When As1 Pr1 Te1 (Pnma) is calculated with r²SCAN, the shear modulus G is 40 GPa and the elastic modulus is 100 GPa.
When TiCoSi (Pnma) is calculated with r²SCAN, the shear modulus G is 106 GPa and the elastic modulus is 267 GPa.
We ran r²SCAN on Ir2 Ni1 Ti1 (P4/mmm) and found that its shear modulus G is 155 GPa and its elastic modulus is 394 GPa.
When Ga1 In1 Se3 (P6₁) is calculated with r2SCAN+rVV10, the shear modulus G is 18 GPa and the elastic modulus is 46 GPa.
When rocksalt ScN is calculated with r²SCAN, the shear modulus G is 169 GPa and the elastic modulus is 401 GPa.
When delta-BiB₃O₆ is calculated with r²SCAN, the shear modulus G is 115 GPa and the elastic modulus is 274 GPa.
We ran r²SCAN on Y2SnSe (I41/amd) and found that its shear modulus G is 41 GPa and its elastic modulus is 102 GPa.
When Rh2 Si1 Sr2 (C2/c) is calculated with r²SCAN, the shear modulus G is 24 GPa and the elastic modulus is 62 GPa.
We ran r²SCAN on Cs1 Ga1 O2 (Fd-3m) and found that its shear modulus G is 34 GPa and its elastic modulus is 91 GPa.
When Cu5 In1 Pt6 (C2/m) is calculated with r²SCAN, the shear modulus G is 65 GPa and the elastic modulus is 176 GPa.
When Ba1 Br1 I1 (Pnma) is calculated with r2SCAN+rVV10, the shear modulus G is 14 GPa and the elastic modulus is 37 GPa.
We ran r2SCAN+rVV10 on La3 Sb1 Se2 (Immm) and found that its shear modulus G is 36 GPa and its elastic modulus is 92 GPa.